Calculated properties

PdCoCuS$_{4}$ in Imma, No. 74 by r2SCAN meta-GGA -> electrons per atom (filled shells, S 3p) 4.6, band centre from the Fermi level (filled shells, S 3p) -4.06 eV
Y6CrSb2 in P-62m by r2SCAN+rVV10 -> states at the Fermi level 0.52 per eV per atom